Calculated properties

Compound; Space group; Theory; Remark; Result
HfPbO4; Cmmm; r²SCAN; -; "Voigt–Reuss–Hill shear modulus 79.12 GPa; Young's modulus (Voigt–Reuss–Hill average) 207.8 GPa; Voigt-Reuss-Hill Poisson ratio ν_VRH 0.313; polycrystalline longitudinal elastic wave velocity vl 5.561 km s⁻¹; transverse elastic wave velocity in the polycrystal 2.902 km s⁻¹"
Cs2NaLuI6; Fm-3m; PBEsol; -; "Voigt–Reuss–Hill shear modulus 7.27 GPa; Young's modulus (Voigt–Reuss–Hill average) 18.67 GPa; C11 29.98 GPa; C12 6.67 GPa; C44 5.25 GPa"
InGa2Al2As5; I-4m2; PET-OMAD-S (machine-learned potential); -; "Voigt–Reuss–Hill shear modulus 32.65 GPa; Young's modulus (Voigt–Reuss–Hill average) 83.51 GPa; C11 113.4 GPa; C12 26.84 GPa; C13 48.36 GPa; C33 91.97 GPa"
CaAl2SiGeO8; P3; SevenNet-l3i5 (machine-learned potential); -; "Voigt–Reuss–Hill shear modulus 40.05 GPa; Young's modulus (Voigt–Reuss–Hill average) 104.4 GPa; highest Γ-point phonon frequency of the simulation cell 1098 1/cm; energy of mixing ΔE_mix (reference states: CaAl2Si2O8 and CaAl2Ge2O8, both in space group P-3) 4.719 meV atom⁻¹; Voigt-Reuss-Hill Poisson ratio ν_VRH 0.303; polycrystalline longitudinal elastic wave velocity vl 6.862 km s⁻¹"
Li2YSbTe2Se2; P2/m; PET-OMAD-S (machine-learned potential); -; "Voigt–Reuss–Hill shear modulus 22.69 GPa; Young's modulus (Voigt–Reuss–Hill average) 55.89 GPa; highest Γ-point phonon frequency of the simulation cell 311.4 1/cm; Voigt-Reuss-Hill Poisson ratio ν_VRH 0.232; polycrystalline longitudinal elastic wave velocity vl 3.514 km s⁻¹; transverse elastic wave velocity in the polycrystal 2.077 km s⁻¹"
Hf4ZnSnN2; P-6m2; SevenNet-l3i5 (machine-learned potential); -; "Voigt–Reuss–Hill shear modulus 56.75 GPa; Young's modulus (Voigt–Reuss–Hill average) 151.1 GPa; C11 233.6 GPa; C12 132.6 GPa; C13 102.7 GPa; C33 208.0 GPa"
NaTaF6; Fm-3m; PBEsol; -; "Voigt–Reuss–Hill shear modulus 10.00 GPa; Young's modulus (Voigt–Reuss–Hill average) 26.36 GPa; C11 60.55 GPa; C12 5.96 GPa; C44 4.31 GPa"
ZrMoSi2; P21/m; PET-OMat-S (machine-learned potential); doubtful: it relaxed to a cell whose proportions differ from the given one's by over 8%; "Voigt–Reuss–Hill shear modulus 95.91 GPa; Young's modulus (Voigt–Reuss–Hill average) 242.3 GPa; Voigt-Reuss-Hill Poisson ratio ν_VRH 0.263; polycrystalline longitudinal elastic wave velocity vl 6.846 km s⁻¹; transverse elastic wave velocity in the polycrystal 3.881 km s⁻¹; θD from elastic constants 511.3 K"
SiGe3N4O2; P1; SevenNet-0 (machine-learned potential); -; "Voigt–Reuss–Hill shear modulus 59.98 GPa; Young's modulus (Voigt–Reuss–Hill average) 145.2 GPa; highest Γ-point phonon frequency of the simulation cell 925.0 1/cm; energy of mixing ΔE_mix (reference states: Si2N2O and Ge2N2O, both in space group Cmc21) 2.006 meV atom⁻¹; Voigt-Reuss-Hill Poisson ratio ν_VRH 0.211; polycrystalline longitudinal elastic wave velocity vl 6.361 km s⁻¹"
Mg4Mn3RuAl4; Immm; r²SCAN; doubtful; "Voigt–Reuss–Hill shear modulus 44.01 GPa; Young's modulus (Voigt–Reuss–Hill average) 107.1 GPa; highest Γ-point phonon frequency of the simulation cell 376.0 1/cm; energy of mixing ΔE_mix (reference states: MgRuAl and MgMnAl, both in space group Pmmm) -19.23 meV atom⁻¹; Voigt-Reuss-Hill Poisson ratio ν_VRH 0.217; polycrystalline longitudinal elastic wave velocity vl 6.016 km s⁻¹"
W5Al; P4/mmm; PET-OMat-S (machine-learned potential); -; "Voigt–Reuss–Hill shear modulus 98.60 GPa; Young's modulus (Voigt–Reuss–Hill average) 261.6 GPa; C11 358.0 GPa; C12 196.8 GPa; C13 198.0 GPa; C33 362.4 GPa"
AgCu2Sn4; R-3m; SevenNet-0 (machine-learned potential); -; "Voigt–Reuss–Hill shear modulus 12.83 GPa; Young's modulus (Voigt–Reuss–Hill average) 36.06 GPa; C11 78.29 GPa; C12 58.02 GPa; C13 54.54 GPa; C33 80.96 GPa"
Rb2Li4PSb; Pmm2; PBEsol; -; "Voigt–Reuss–Hill shear modulus 11.95 GPa; Young's modulus (Voigt–Reuss–Hill average) 29.82 GPa; Voigt-Reuss-Hill Poisson ratio ν_VRH 0.248; polycrystalline longitudinal elastic wave velocity vl 3.547 km s⁻¹; transverse elastic wave velocity in the polycrystal 2.054 km s⁻¹"
Ac3LuO6; Cm; r²SCAN; -; "Voigt–Reuss–Hill shear modulus 36.53 GPa; Young's modulus (Voigt–Reuss–Hill average) 95.48 GPa; highest Γ-point phonon frequency of the simulation cell 543.3 1/cm; energy of mixing ΔE_mix (reference states: Ac2O3 and Lu2O3, both in space group P-3m1) 54.58 meV atom⁻¹; Voigt-Reuss-Hill Poisson ratio ν_VRH 0.307; polycrystalline longitudinal elastic wave velocity vl 3.799 km s⁻¹"
PdTeO4; C2/c; PBEsol; -; "Voigt–Reuss–Hill shear modulus 19.98 GPa; Young's modulus (Voigt–Reuss–Hill average) 49.86 GPa; Voigt-Reuss-Hill Poisson ratio ν_VRH 0.248; polycrystalline longitudinal elastic wave velocity vl 3.426 km s⁻¹; transverse elastic wave velocity in the polycrystal 1.983 km s⁻¹"
Hg4SSe2Te; R3m; PET-OMat-S (machine-learned potential); -; "Voigt–Reuss–Hill shear modulus 13.68 GPa; Young's modulus (Voigt–Reuss–Hill average) 36.81 GPa; C11 61.68 GPa; C12 28.83 GPa; C13 26.56 GPa; C33 70.05 GPa"
Nb3Cu; Cmmm; PET-MAD-S 1.6 (machine-learned potential); -; "Voigt–Reuss–Hill shear modulus 43.85 GPa; Young's modulus (Voigt–Reuss–Hill average) 119.6 GPa; Voigt-Reuss-Hill Poisson ratio ν_VRH 0.363; polycrystalline longitudinal elastic wave velocity vl 4.882 km s⁻¹; transverse elastic wave velocity in the polycrystal 2.261 km s⁻¹; θD from elastic constants 297.4 K"
Ag2CuAl; Pmmm; MACE-MPA-0 (machine-learned potential); -; "Voigt–Reuss–Hill shear modulus 29.88 GPa; Young's modulus (Voigt–Reuss–Hill average) 81.08 GPa; Voigt-Reuss-Hill Poisson ratio ν_VRH 0.357; polycrystalline longitudinal elastic wave velocity vl 4.063 km s⁻¹; transverse elastic wave velocity in the polycrystal 1.917 km s⁻¹; θD from elastic constants 256.8 K"
Mg2Pt6B; Fm-3m; PET-MAD-S 1.6 (machine-learned potential); -; "Voigt–Reuss–Hill shear modulus 66.23 GPa; Young's modulus (Voigt–Reuss–Hill average) 176.2 GPa; C11 273.2 GPa; C12 123.2 GPa; C44 60.95 GPa; Voigt-Reuss-Hill Poisson ratio ν_VRH 0.330"
CaLaZn2As2; P-3m1; PET-OMat-S (machine-learned potential); -; "Voigt–Reuss–Hill shear modulus 37.27 GPa; Young's modulus (Voigt–Reuss–Hill average) 90.76 GPa; C11 112.0 GPa; C12 30.22 GPa; C13 34.51 GPa; C33 69.90 GPa"
Co8N; Fm-3m; MACE-MPA-0 (machine-learned potential); -; "Voigt–Reuss–Hill shear modulus 98.71 GPa; Young's modulus (Voigt–Reuss–Hill average) 251.4 GPa; C11 285.1 GPa; C12 135.0 GPa; C44 118.5 GPa; Voigt-Reuss-Hill Poisson ratio ν_VRH 0.274"
YAlO2S; P4mm; BLYP; -; "Voigt–Reuss–Hill shear modulus 65.02 GPa; Young's modulus (Voigt–Reuss–Hill average) 162.9 GPa; C11 215.8 GPa; C12 97.64 GPa; C13 50.80 GPa"
Pb2SnF8; C2/m; SevenNet-0 (machine-learned potential); -; "Voigt–Reuss–Hill shear modulus 12.28 GPa; Young's modulus (Voigt–Reuss–Hill average) 33.29 GPa; Voigt-Reuss-Hill Poisson ratio ν_VRH 0.356; polycrystalline longitudinal elastic wave velocity vl 3.046 km s⁻¹; transverse elastic wave velocity in the polycrystal 1.440 km s⁻¹; θD from elastic constants 185.9 K"
Hg3S2Te; P63mc; Stillinger-Weber (force field); -; "Voigt–Reuss–Hill shear modulus 17.57 GPa; Young's modulus (Voigt–Reuss–Hill average) 47.70 GPa; C11 76.02 GPa; C12 44.41 GPa; C13 43.00 GPa; C33 90.27 GPa"